With r2SCAN+rVV10//rev-vdW-DF2, we obtain for CH2OH/Ir(111) with 1.9 acac nm⁻² preadsorbed (1.61 nm² cell, acac: acetylacetonate) (remark: the same calculation in rev-vdW-DF2 missed its lab check on clean surfaces; the clean surface's cell may differ in width) a change in adsorption energy relative to the clean surface (positive = weaker binding) of 0.00 eV.
Calculations on atomic O adsorbed on Mo(321) precovered with 13.2 O per nm² (1.67 nm² cell) with optB88-vdW//rev-vdW-DF2 (remark: the same calculation in rev-vdW-DF2 missed its lab check on clean surfaces; the layer rearranges into a lower form than its reference; the clean surface's cell may differ in width) yield a change in adsorption energy relative to the clean surface (positive = weaker binding) of -0.06 eV.